Computed values

r2SCAN+rVV10 gives a gain peak (mostly the umbrella of CH3 bonded to Si) in the infrared difference spectrum (after less before, reacting groups only, field normal to the surface, 20 cm-1 line width) of the step SiMe3(NMe2) → SiMe3* + NMe2* on siloxane-terminated α-quartz SiO$_2$(0001) (in-plane cell area of 1.4 nm²) (remark: such values missed their lab check in r2SCAN+rVV10; the product may have lower forms) a harm. freq. of 1272 cm⁻¹.